1. amorphous SiO2 with 2.1 OSiMe3 and 2.1 OH per nm², recoil ejection of CH3 from the surface, 1.45 nm² cell, 0 K, one simulation of a 4.962 eV kick along the outward normal to the whole CH3 unit, which is anchored by 1 C-Si bond and whose C sits 0.92 Å below the top atom: r2SCAN molecular dynamics (remark: a learned potential made the glass) rise of the CH3 (at 6.7 fs) 0.510 Å, rise of the CH3 (at 14.48 fs) 1.01 Å, rise of the CH3 (at 25.83 fs) 1.55 Å, rise of the CH3 (at 40.74 fs) 2.02 Å, rise of the CH3 (at 63.24 fs) 2.51 Å